Simulation summary

K₃SbSe₄ (potassium tetraselenoantimonate) [R3c], temperature: 30
functional: r²SCAN+rVV10
κL along c at 30 K (r2SCAN-BTE): 3.60 W/m·K